Calculated properties

With MACE-MPA-0 (machine-learned potential), we obtain for rhombohedral RuCo₃GeSi₃ (R3) an energy of formation of -0.51 eV per atom. With PBE, we obtain for trigonal Na₂BaMgP₂O₈ (P-3) ((0001) in-plane biaxial strain of -0.75%) an energy relative to the unstrained cell of 1.004 meV/atom and a mean in-plane stress, positive in tension of -1.454 GPa.